Simulation summary

Compound	Symmetry	System	Functional	Remark	out-of-plane expansion at the sheet [Å]
Ir	Fm-3m	cleavage through a sheet of interstitial H in the (111) plane, 3.91 H per nm² or 1 per 4 primitive cells of the plane, neutral cell, cut between atomic planes 2.22 Å apart, with H in the crystal before cleaving	r²SCAN	estimated from the stress that remains	0.04
Al	Fm-3m	(111) cleavage through a layer of interstitial O, O coverage 3.63 atoms nm⁻² or 1 per 4 primitive 1×1 cells of the plane, no net cell charge, cut through a 2.30 Å interlayer gap, O embedded in the bulk before separation	r²SCAN	estimated from the stress that remains	0.28